{"compound": "stack of α-In2Se3 (fourfold side up), α-In2Se3 (fourfold side down) and α-In2Se3 (fourfold side down) (bottom to top) in AcBbA CaAbC BcCaB stacking", "system": "stacking notation starts at the bottom, capitals mark anions", "method": "r2SCAN+rVV10", "remark": "not checked against measurements; rough, as the gap is nearly or fully closed", "contribution of layer 2 from the bottom to the conduction band minimum [%]": 51, "contribution of layer 3 from the bottom to the conduction band minimum [%]": 5}